First-principles data

At the transition-state theory on ωB97M-V//r²SCAN+rVV10 level, the reaction O-H* + Hf(OiPr)4 → O-Hf(OiPr)3* + iPrOH (Hf(OiPr)4 = tetraisopropoxohafnium) at a full inhibitor layer of (dimethylamino)trimethylsilane (bound by SiMe3(NMe2) + H* → SiC3H9* + C2H7N; 2.5 per nm²), less one molecule per cell, on a-HfO2 (6.7 OH/nm²) (supercell area 1.19 nm², p_gas = 10 Pa) (remark: not checked against measurements; one patch of a glass that a learned potential made; with estimated vibrations) shows a log10 of the net rate per site in s⁻¹, ignoring competing reactions (150 °C) of 4.1, a log10 of the net rate per site in s⁻¹, ignoring competing reactions (250 °C) of 4.0 and a log10 of the net rate per site in s⁻¹, ignoring competing reactions (350 °C) of 3.7.
According to transition-state theory on optB88-vdW//r²SCAN+rVV10, Si2Cl6 adsorbed on a full inhibitor layer of butanethiol (bound by BuSH → C4H9S* + ½ H2; 5.6 per nm²), less one molecule per cell, on clean TiN(100) surface (1.78 nm² surface unit cell) (remark: not checked against measurements; the reference layer relaxed to a lower form; with estimated vibrations) has a log10 of the rate constant of molecular desorption in s⁻¹ (250 °C) of 12.2.
At the HSE06-D3(BJ)//r²SCAN+rVV10 level, bis(ethylcyclopentadienyl)ruthenium adsorbed on a full inhibitor layer of phenol (bound by phenol + OH* → C6H5O* + H2O; 4.1 per nm²), less one molecule per cell, on a-SiO2 (4.1 OH/nm²) (1.45 nm² surface unit cell) (remark: not checked against measurements; one patch of a glass that a learned potential made; the slab has a lower form) shows a molecular adsorption energy (negative if bound) of -0.94 eV.
According to transition-state theory on rev-vdW-DF2//r²SCAN+rVV10, the reaction HfCpCl3 → C5H4Cl3Hf* + H* (by C-H scission; HfCpCl3 = trichloro(cyclopentadienyl)hafnium) at a full inhibitor layer of aniline (bound by aniline → C6H6N* + ½ H2; 2.7 per nm²) on pristine W(110) (supercell area 1.48 nm², p_gas = 10 Pa) (remark: not checked against measurements; with estimated vibrations) has a Arrhenius activation energy of the reaction from the adsorbed state (250 °C) of 1.41 eV, a log10 of the rate constant of the reaction from the adsorbed state in s⁻¹ (250 °C) of -1.4, a log10 of the reverse rate constant in s⁻¹ (250 °C) of 5.9 and a log10 of the reaction probability per collision (250 °C) of -13.9.
At the transition-state theory on rev-vdW-DF2//r²SCAN+rVV10 level, the reaction C6H18NSi2* → CH2* + C5H16NSi2* at a full inhibitor layer of hexamethyldisilazane (bound by SiMe3(NHSiMe3) → Si2C6H18N* + ½ H2; 1.9 per nm²) on pristine Ru(0001) (1.57 nm² surface unit cell) (remark: r2SCAN+rVV10 missed its lab check on layers' densities and losses; the products may lie far above their lowest places; with estimated vibrations) shows a log10 of the reverse rate constant in s⁻¹ (250 °C) of 7.9.
At the transition-state theory on optB88-vdW//r²SCAN+rVV10 level, the reaction [C4H9S]* + RuCpEt(CO)2 → Et* + [C4H9S]Ru(C5H5)(CO)2 (RuCpEt(CO)2 = dicarbonyl(cyclopentadienyl)(ethyl)ruthenium) at a full inhibitor layer of butanethiol (bound by BuSH → C4H9S* + ½ H2; 6.1 per nm²) on pristine Cu(111) (supercell area 1.48 nm², p_gas = 10 Pa) (remark: not checked against measurements; a surface atom is drawn up, over an unknown barrier; an inhibitor lifts off the surface, over an unknown barrier; from a constrained structure, not a true saddle; the final products' energy is unknown; with estimated vibrations) shows a log10 of the net rate per site in s⁻¹, ignoring competing reactions (150 °C) of -50.0, a log10 of the net rate per site in s⁻¹, ignoring competing reactions (250 °C) of -40.8 and a log10 of the net rate per site in s⁻¹, ignoring competing reactions (350 °C) of -34.5.